First-principles data

ωB97M-V without VV10//ωB97X-D3(BJ) gives gaseous Sn(allyl)Cl3 (name: (allyl)trichlorotin) a dipole moment of 3.26 D. PBE0-D3(BJ)/SMD//B3LYP-D4 with 12 explicit outer waters gives [TaF(OH)5]⁻ = [TaOF(OH)4]²⁻ + H⁺ (aqueous) (remark: the same calculation in ωB97M-V/SMD missed its lab check; the method's mean absolute error on like measurements is 2.2 log units) a pKa at 25 °C of 5.3. DFT (PBEsol) predicts that Pt_2 on graphene (best structure from the search, no reaction with the substrate) (remark: the same calculation in r2SCAN+rVV10 missed its lab check; the program warned about an electronic state) has a binding energy per atom against free atoms (positive if bound) of 2.77 eV. RPBE on rescaled r²SCAN geometries gives a freestanding 1.49-nm-thick (001)-oriented thin film of titanium disilicide in Fddd (a < b < c setting, 7 atomic planes) (remark: not checked against measurements) an excess energy over the bulk crystal (0 K) of 0.208 eV/atom and an excess energy per nominal surface area (0 K) of 1.74 J/m². r²SCAN+rVV10 gives SiCl2 adsorbed on bare W(110) (coverage 0.88 per nm², intact) (remark: at best metastable, as a reacted form is lower in r2SCAN+rVV10) a deformation energy of the surface of 0.15 eV, a deformation energy of the adsorbate of 0.19 eV, an interaction energy of the deformed adsorbate and surface of -3.91 eV, a nonlocal dispersion term of the adsorption energy of -0.46 eV, a zero-point energy change on adsorption of 0.04 eV and a highest harmonic wavenumber of the adsorbate of 445 cm-1. rev-vdW-DF2 predicts that HI on Rh(111) with 6.0 preadsorbed I atoms per nm² (surface cell area 1.01 nm²) has a shortest bond from adsorbate I to surface Rh of 2.69 Å and a I-H bond length within the adsorbate of 1.72 Å. LAK ΔSCF on r²SCAN geometries predicts that an In atom (neighbours O at 2.10, 2.14, 2.18, 2.21 and 2.23 Å; H at 2.05 Å; nearest metal In at 3.21 Å; 2.05 Å from the defect) at an O vacancy holding two H (charge +2; as one H on metal and a hydroxyl; the missing O was bonded to 3 In and 1 Ga; nearest metals In at 2.2 Å, In at 2.2 Å, In at 2.3 Å, Ga at 2.4 Å and In at 3.1 Å) in a-InGaZnO (In:Ga:Zn = 4:1:1) (remark: not checked against measurements; a learned potential made the glass; without the cell's charged background, about 0.2 eV higher per unit of positive charge) has a core-level In 3d binding-energy shift (relative to its element's mean in the defect-free film) of -0.02 eV. a collision-limit estimate on r²SCAN-D4//PBE0-D3(BJ) predicts that the gas-phase reaction Ge(allyl)Me3 → GeMe3 + allyl (remark: not checked against measurements) has a log10 of an upper bound on the high-pressure rate constant in s⁻¹ (200 °C) of -7.9, a log10 of an upper bound on the high-pressure rate constant in s⁻¹ (300 °C) of -3.3 and a log10 of an upper bound on the high-pressure rate constant in s⁻¹ (400 °C) of 0.0.